Computed values

Task: estimate the PBEsol (partly with r2SCAN force constants) + T-matrix and Boltzmann transport result for the point defect Sr(Ga) in wurtzite GaN [P63mc] (q = -1, defect density 1×10²⁰ cm⁻³, without phonon-carrier scattering, orientational average) (remark: the same calculation in r2SCAN missed its lab check on dopants that give free carriers; the defect's scattering is probably a little low; from a small supercell, whose images affect the defect strongly).
Answer: lattice thermal conductivity at 200 K 130 W/(m K), lattice thermal conductivity at 400 K 77.6 W/(m K) and lattice thermal conductivity at 600 K 56.9 W/(m K)

Task: estimate the harmonic transition-state theory on optB88-vdW//rev-vdW-DF2 result for the reaction Al(EtCp)* → Al* + (EtCp)* on Al-terminated RuAl(100) (remark: the same calculation in rev-vdW-DF2 missed its lab check on barriers; DFT didn't follow the whole path).
Answer: log10 of the forward rate constant in s⁻¹ (200 °C) 10.3, log10 of the forward rate constant in s⁻¹ (300 °C) 10.6, log10 of the forward rate constant in s⁻¹ (400 °C) 10.7, log10 of the backward rate constant in s⁻¹ (300 °C, per site at unit coverages) 6.8 and log10 of the reaction probability per collision from the gas (300 °C) 0.0

Q: What does RPBE ΔSCF on r2SCAN+rVV10 geometries give for an O atom (in CO; bonded to C) of reacted CO2 (split into O (on Al and Ni) and CO (on Ni)) on pristine NiAl(110) (areal coverage of 1.08 per square nanometer) (remark: not checked against measurements; other products may be lower)?
A: The core-level O 1s binding-energy shift (relative to O bonded to C in gaseous CO2, after adding the adsorbate-free surface's work function) is -4.25 eV.

Task: estimate the LAK on r2SCAN geometries result for an O atom (bonded to 1 In, 1 Ga and 2 Zn; 3.18 Å from the defect) at interstitial H (charge +1; as a hydroxyl; nearest metals Zn at 2.4 Å, Zn at 2.5 Å, Ga at 2.6 Å, In at 2.7 Å and In at 2.8 Å) in amorphous In-Ga-Zn oxide (In:Ga:Zn = 4:2:3) (remark: such values missed their lab check; a learned potential made the glass).
Answer: quadrupole coupling C_Q of ¹⁷O -2.77 MHz

Task: estimate the r2SCAN+rVV10 result for the band of the Si-O stretch of O bonded to Ga and Si (one mode per cell) at the reacting site after the step O-H* + GaMe3 → O-GaMe2* + CH4 on α-cristobalite SiO2(101) surface with 4.9 single silanol groups per nm² (computational cell 1.6 nm² in area) (remark: such values missed their lab check in r2SCAN+rVV10; the product may have lower forms).
Answer: harmonic wavenumber 1026 cm-1 and harmonic wavenumber with D in place of H 1026 cm-1

Q: What does ωB97X-D3(BJ) give for gaseous C5F10O⁺ (doublet, cation of: perfluoro(3-methyl-2-butanone))?
A: The highest Hirshfeld spin population on one F atom is 0.06, the lowest Hirshfeld spin population on one C atom is 0.01, the highest Hirshfeld spin population on one C atom is 0.14 and the Hirshfeld spin population on the O atom is 0.45.

Q: What does RPBE//rev-vdW-DF2 give for the reaction Rh(acac)(cod)* → Rh(cod)* + acac* on Rh(111) precovered with 10.2 H per nm² (1.57 nm² cell, acac: acetylacetonate, cod: 1,5-cyclooctadiene) (remark: DFT didn't follow the whole path; the clean surface's value is doubtful)?
A: The energy of the transition state less that on the clean surface, both relative to the gas is 0.67 eV.

Task: estimate the transition-state theory on HSE06-D3(BJ)//r2SCAN+rVV10 result for the reaction OH* + Si(nBu)(OH)3 → C4H11O3Si* + H2O (Si(nBu)(OH)3 = butyltrihydroxysilane) on a-HfO2 with a surface OH coverage of 6.7 per nm² (10 Pa gas pressure, 1.19 nm² cell) (remark: r2SCAN+rVV10 missed its lab check on sticking probabilities; a lower path may exist; one patch of a glass that a learned potential made; with estimated vibrations).
Answer: log10 of the net rate per site in s⁻¹, ignoring competing reactions (150 °C) 4.3, log10 of the net rate per site in s⁻¹, ignoring competing reactions (250 °C) 4.3, log10 of the net rate per site in s⁻¹, ignoring competing reactions (350 °C) 4.3 and log10 of the net rate per site in s⁻¹, ignoring competing reactions (450 °C) 4.2

Q: What does r2SCAN-D4//ωB97X-D3(BJ) give for ion-pair production in the gas phase (e + Mo(O2CH)3 → Mo(O2CH)2⁺ + O2CH⁻ + e) (remark: not checked against measurements)?
A: The thermochemical threshold energy at 0 K is 8.61 eV.

Task: estimate the transition-state theory on rev-vdW-DF2//r2SCAN+rVV10 result for the reaction Ru(dmbd)(CO)2* + H2 → Ru(dmbd)(CO)2(H2) (which leaves the surface) on β-Si3N4(0001) with 6.0 OH and 6.0 NH per nm², carrying the product of Ru(dmbd)(CO)3 → Ru(dmbd)(CO)2* + CO (10 Pa gas pressure, 1.50 nm² cell) (remark: not checked against measurements; the saddle may be that of another motion; the slab has a lower form).
Answer: log10 of the net rate per site in s⁻¹, ignoring competing reactions (150 °C) -0.5, log10 of the net rate per site in s⁻¹, ignoring competing reactions (250 °C) 0.4, log10 of the net rate per site in s⁻¹, ignoring competing reactions (350 °C) 1.1 and log10 of the net rate per site in s⁻¹, ignoring competing reactions (450 °C) 1.6

Q: What does r2SCAN+rVV10 give for initially bare Cu(111), after adsorbing 4.6 O per nm² (0.66 nm² cell) (remark: this method missed its lab check on level shifts)?
A: The work function is 5.78 eV and the change in work function from the unmodified surface is 0.83 eV.

Task: estimate the PBE0-D3(BJ)//ωB97X-D3(BJ) result for the gas-phase dissociative ionization e⁻ + CFClBr → CFCl⁺ + Br + 2 e⁻ (remark: not checked against measurements).
Answer: thermochemical threshold energy at 0 K 12.04 eV